First-principles data

Formula; Symmetry; System; Method; Remark; Result
In4Ga2As3Sb3; Pm; neutral Sb vacancy (next to 2 Ga and 2 In), 24-atom cell, from the pure elements; OFR2; doubtful: it includes the strain energy of another functional's geometry; formation energy E_f 2.36 eV
D024 TiPd3; P63/mmc; Hf substituting for Ti (site 1 of 2), 1 in 12; rMS-RPBEl; -; density of states N(E) averaged over approximately E_F ± 0.4 eV 0.377 states/eV per atom
(100)-oriented monoclinic InSeO3F surface; No. 11; thickness t = 8.4 Å; HSE03; -; calculated smallest valence-to-conduction band gap at the same k-point 4.000 eV
(110)-oriented tetragonal Y5Pd4In surface; No. 123; thickness t = 7.4 Å; r2SCAN+SOC; doubtful: it includes the strain energy of another functional's geometry; γ_surf 1.10 J m⁻²
Mg2HfGa5; P-1; neutral Ga interstitial, 32-atom cell; r2SCAN+SOC; doubtful; density of states N(E) averaged over approximately E_F ± 0.4 eV 0.316 states/eV per atom
(10-10)-oriented trigonal Mo2PtC surface; No. 164; thickness t = 5.0 Å; v2-sregTM; -; work function φ 4.36 eV
Cr5Al8; R3m; Mo substituting for Cr (next to 3 Al and 9 Cr), 1 in 10; PBEsol; -; "density of states N(E) averaged over approximately E_F ± 0.4 eV 0.805 states/eV per atom; spin polarization P close to the Fermi level -4.60 %; net spin magnetic moment per cell 9.745 μ_B; maximum site-projected spin moment 1.544 μ_B"
(100)-oriented α-Mg2C3 surface; -; thickness t = 10.5 Å; PBEsol; -; EA 3.50 eV